Calculated properties

Formula; Symmetry; Case; Theory; Remark; Result
Ga3Mn4Cr2N3; C2/c; -; r2SCAN; -; electronic DOS at the Fermi energy 0.29 per eV per atom
Ru3Pa; Pm-3m; -; r2SCAN; -; E_form -0.37 eV atom⁻¹
AuY2Si; Amm2; -; r2SCAN; -; E_form -0.92 eV atom⁻¹
Ti2AuS4; Fd-3m; -; r2SCAN; -; "d(log moment)/d(log volume) 3.24; bulk modulus of elasticity 97.3 GPa"
Ti2VPd; P4/mmm; -; r2SCAN; -; (ρλ)_max (worst transport axis) 20.6 ×10⁻¹⁶ Ω m²
InSr2NaCl8; P2/m; -; r²SCAN+rVV10; -; E_form -2.25 eV atom⁻¹
IrPd2Ga8; C2/m; -; r2SCAN; -; "real part of the dielectric constant at a wavelength of 633 nm -5.9; optical dielectric constant (imaginary part, 633 nm) 22"
CsPrSiTe4; P21/m; -; HSE06; 4f levels left out; calculated band gap 1.61 eV
In2Zr2Hf3; C2/m; -; r2SCAN; -; "real part of the dielectric constant at a wavelength of 633 nm -0.56; optical dielectric constant (imaginary part, 633 nm) 23"
Hf4PS5; C2/m; -; r2SCAN; -; "single-crystal elastic constant C11 194 GPa; single-crystal elastic constant C12 43.1 GPa; single-crystal elastic constant C13 21.7 GPa; single-crystal elastic constant C22 186 GPa; single-crystal elastic constant C23 63.3 GPa; single-crystal elastic constant C33 130 GPa"
Sr4PI5; C2/m; -; r²SCAN+rVV10; -; "electron mass parallel to the b-axis 0.51 mₑ; effective electron mass at 17° to the a direction 0.58 mₑ; effective electron mass at 17° to the ab-plane normal 0.69 mₑ"
RuMnCoO6; P42nm; -; r²SCAN+U; -; "magnetic moment at the Mn site 2.56 μB; magnetic moment at the Ru site -0.53 μB"
CaBa7; Fm-3m; -; r2SCAN; -; ρ 3.26 g/cc
TaCoTe5; Cmcm; -; r²SCAN+rVV10; -; "mean Bader atomic volume of cobalt 12.0 Å^3; mean Bader atomic volume of tantalum 14.8 Å^3; mean Bader atomic volume of tellurium 31.0 Å^3"
Ba2AcPuO6; P21/c; -; r2SCAN; -; "electron effective mass for density of states calculations 34 mₑ; conduction band effective density of states Nc at room temperature 4.9e+21 cm^-3; splitting between the lowest CB and the next like-spin CB 0.00 eV; hole mass 15 mₑ; valence band DOS mass 10 mₑ; valence band effective density of states Nv at room temperature 7.9e+20 cm^-3"
Ba2HF10P; P-1; -; r2SCAN; -; "n(F 2p) per atom summed over filled states 5.7; F 2p-band center vs. VBM (occupied states) -2.89 eV"
AuLaBaSi3; Fmmm; -; r2SCAN; -; "distance between nearest silicon atoms 2.33 Å; shortest Au–Si bond length 2.47 Å; shortest La–Si bond length 3.25 Å; shortest Ba–Au bond length 3.39 Å"
Sr2CaAs2; Ibam; -; r²SCAN+rVV10; -; E_form -1.32 eV atom⁻¹
Cr2BiCaO6; Pmn21; -; r²SCAN+U; -; "n(Bi 6s) per atom summed over filled states 1.7; occupied Bi 6s band center relative to the Fermi level -8.49 eV; n(Bi 6p) per atom summed over filled states 1.2; occupied Bi 6p band center relative to the Fermi level -4.55 eV; n(Cr 3d) per atom summed over filled states 4.0; occupied Cr 3d band center relative to the Fermi level -2.72 eV"
PaYbSr2O6; R-3m; -; r2SCAN; -; "n(Pa 5f) per atom summed over filled states 1.6; Pa 5f-band center vs. VBM (occupied states) -2.49 eV; n(O 2p) per atom summed over filled states 4.9; O 2p-band center vs. VBM (occupied states) -2.69 eV"
CaCu3Mn3RuO12; R-3; 99Ru Mössbauer spectrum; r2SCAN; -; "Ru IS vs. Ru metal -0.12 mm/s; electric quadrupole interaction parameter eQV_zz for ruthenium 0.19 mm/s; EFG Vzz (Ru) 2.45 ×10²¹ V/m²; (Vxx − Vyy)/Vzz at the Ru site 0.00"
strontium tellurate; Pbcn; -; r2SCAN; -; "band-gap shift per unit pressure 43.7 meV/GPa; calculated band gap volume deformation potential -3.61 eV; calculated logarithmic volume derivative of the minimum direct bandgap -3.51 eV; bulk modulus of elasticity 82.6 GPa"
BiKRbCs; F-43m; -; r²SCAN shifted to the HSE06 gap with spin–orbit coupling; -; "long-wavelength refractive index 2.88; electronic dielectric constant 8.32; RI at 589 nm 3.34; lowest photon energy with direct absorption coefficient α_dir ≥ 1 μm⁻¹ 0.73 eV; calculated blueshift of the absorption onset from the bandgap 0.09 eV; lowest photon energy with direct absorption coefficient α_dir ≥ 10 μm⁻¹ 1.55 eV"
RuCo3V2; Cmmm; -; r2SCAN; -; "N_3d(EF) of V in states/(eV·V atom) 0.98; N_3d(EF) of Co in states/(eV·Co atom) 0.49; N_4d(EF) of Ru in states/(eV·Ru atom) 0.67"
Ni4LaP3; P4/mmm; -; r2SCAN; -; K0 134 GPa
Ca3Ga4O9; Cmm2; -; r²SCAN with spin–orbit coupling; -; r2SCAN-calculated gap including spin-orbit effects 3.37 eV
Zr2MnCoIr2Al2; P-4m2; -; r2SCAN; -; "reflectivity (450 nm) 47 %; reflectivity (550 nm) 43 %; reflectivity (633 nm) 42 %; reflectivity (650 nm) 42 %"
Hg2Rb5F12; C2/m; -; r2SCAN; -; "n(Rb 4p) per atom summed over filled states 6.0; occupied Rb 4p band center relative to the Fermi level -8.46 eV; n(Hg 5d) per atom summed over filled states 9.7; occupied Hg 5d band center relative to the Fermi level -4.60 eV; n(F 2p) per atom summed over filled states 5.6; occupied F 2p band center relative to the Fermi level -2.58 eV"
Ti8ZnSb2; C2/m; -; r2SCAN; -; "EFG Vzz (Zn) -1.14 ×10²¹ V/m²; (Vxx − Vyy)/Vzz at the Zn site 0.20; Zn quadrupolar coupling constant CQ (absolute value) 3.35 MHz; highest nuclear quadrupole resonance frequency of zinc 0.998 MHz; EFG Vzz (Sb) 6.11 ×10²¹ V/m²; (Vxx − Vyy)/Vzz at the Sb site 0.27"
Pd2RuTa; P4/mmm; -; r2SCAN; -; "Ru quadrupolar coupling constant CQ (absolute value) 57.5 MHz; highest nuclear quadrupole resonance frequency of ruthenium 17.3 MHz; EFG Vzz (Pd) -4.17 ×10²¹ V/m²; (Vxx − Vyy)/Vzz at the Pd site 0.36; Pd quadrupolar coupling constant CQ (absolute value) 66.5 MHz; highest nuclear quadrupole resonance frequency of palladium 19.5 MHz"
Mg6Sc2Y; P6/mmm; -; r2SCAN; metallic, and in good metals electrons carry most of the heat; "B/G 1.55; longitudinal speed of sound 5.79 km/s; transverse wave speed cT 3.41 km/s; mean sound velocity vm 3.78 km/s; Debye temperature (ΘD) 388 K; amorphous limit of the lattice thermal conductivity 0.84 W/mK"
Al3PdCa3; C2/m; -; r2SCAN; metallic, and in good metals electrons carry most of the heat; "B/G 2.02; longitudinal speed of sound 5.07 km/s; transverse wave speed cT 2.77 km/s; mean sound velocity vm 3.09 km/s; Debye temperature (ΘD) 315 K; amorphous limit of the lattice thermal conductivity 0.69 W/mK"